formula; symmetry; functional; formation energy per atom [eV atom⁻¹]; measured
KAgCdTe2; I-4m2; r2SCAN; -0.68; -
indium trihydroxide (In(OH)₃); Cc, No. 9; r2SCAN+rVV10; -1.39; In(OH)3 (Im-3): formation enthalpy = -895 kJ/mol (298 K)
SrNi₅As₃; Cmcm, No. 63; r2SCAN; -0.55; -
BiCdO2I; P4/mmm; r2SCAN+rVV10; -1.16; -
Mn₃Cr₃O₈; C2/m, No. 12; r2SCAN+U; -2.26; -
CrSF; Pmmn, No. 59; r2SCAN+rVV10; -1.85; -
CrSi₂P₂Br₂; Cm, No. 8; r2SCAN; -0.50; -
BaPbO₂; Pmn2₁, No. 31; rev-vdW-DF2; -1.94; -
MoNi₃B₄; P6₃/m, No. 176; PBE; -0.32; -
Cs₂BaAsI; P4/nmm, No. 129; PBE; -1.04; -
Rb₂Y₉Se₉; I4/mmm, No. 139; r2SCAN; -1.77; -
LaNi3B2; P6/mmm; r2SCAN; -0.31; -